Computed values

PBEsol run on TaLi3O4 in C2/m finished: E_f = -2.5 eV/atom
N12 run on Zn2Cd4Ca in I4/mmm finished: E_f = -0.1 eV/atom